Q: What does DFT (PBE) give for CaLi2ZrS4 in Pc, No. 7?
A: The calculated band gap Eg is 1.7 eV.

Q: What does DFT (r2SCAN) give for InScO3 in P3m1 (+2.4% biaxial strain in the (11-20) plane) (remark: doubtful)?
A: The hole effective mass (harmonic mean over directions) is 1.279 m₀.